Simulation summary

rhombohedral Bi1 Li1 O3 in R-3c; HSE06@PBE; calculated min. direct gap: 1.522 eV [experiment: Bi1 Li1 O3 (Pccn): band gap = 1.63 eV]
MnRhAs in P-62m, Cu substituting for Rh, 16.7% Cu; PBEsol; electronic density of states near the Fermi level (within about 0.4 eV): 0.554 states/eV per atom; spin polarization near EF: -31.07 %; total spin moment ms of the cell: 18.76 Bohr magnetons; largest atomic spin magnetic moment: 3.225 Bohr magnetons
monoclinic O7 Sc2 Si1 Ti1 (010) surface in Cm, 4.3 Å film; HSE03; E_vac − E_CBM: 1.5 eV
orthorhombic In1 Sb1 in Cmc21, titanium atom occupying an indium lattice site (Ti_In), under +3.6% of biaxial strain in the (11-20) plane, 25% Ti; LDA; total spin moment ms of the cell: 1.004 Bohr magnetons; largest atomic spin magnetic moment: 0.678 Bohr magnetons
rhombohedral Bi1 Sb1 Te3 in R3m, atomically thin sheet, 1 layer; r²SCAN+rVV10 (remark: doubtful); E_vac − E_CBM: 4.2 eV
monoclinic ordered Mg0.25Cd0.75S0.5Se0.5 (010) surface in Cm, 4.2 Å film; PBEsol+D3; valence band maximum below the vacuum level: 6.1 eV
cubic Li (110) surface in Fm-3m, 6.1 Å film; MACE-MPA-0 (machine-learned potential); surface energy γ: 0.5 J m-2
orthorhombic ordered Hf0.5Zr0.5O2 (010) surface in Pmmn, 7.2 Å film; PBE; valence band maximum below the vacuum level: 6.1 eV
Co1 Si2, (111) slab, about 12 Å thick, with V for the outermost Si; LDA; work function: 3.7 eV
Y3InC in Pm-3m, neutral Y-on-In antisite, 35-atom cell; PBE0 (remark: doubtful: the moment doesn't fit the electron count, so bands are partly filled on this k-mesh); calculated HOMO-LUMO gap: 0.000 eV; total spin moment ms of the cell: 3 Bohr magnetons; largest atomic spin magnetic moment: 0.677 Bohr magnetons
rhombohedral As2 In5 N1 P2 (11-20) surface in R3m, 8.3 Å film; PBE; mean nearest-neighbour distance: 2.462 Å; vertical distance between the film's topmost and bottommost nuclei: 7.310 Å; minimum atomic pair distance r_min: 2.106 Å
rhombohedral Ag4 Al1 (10-11) surface in R-3m, 5.0 Å film; PBEsol; surface energy γ: 1.1 J m-2
hexagonal close-packed Zn (0001) surface, 14.8 Å film; PBE; surface energy γ: 0.4 J m-2 [experiment: surface energy = 0.4 J/m² (single crystal, (0001) face, 298 K, approximate value, cleavage)]
cubic Cd1 O1 in Fm-3m, phosphorus atom occupying an oxygen lattice site (P_O), 1 in 16; PBEsol; substitutional energy: 3.9 eV
hexagonal Ga2 N3 Sc1 in P63mc; r²SCAN+D3(BJ)-ATM; calculated largest gap near EF: 2.683 eV; calculated HOMO-LUMO gap: 2.683 eV
Mo2S3Se in P3m1, P substituting for S (site 1 of 3), 16.7% P; LDA (remark: doubtful); total spin moment ms of the cell: 0.171 Bohr magnetons; largest atomic spin magnetic moment: 0.098 Bohr magnetons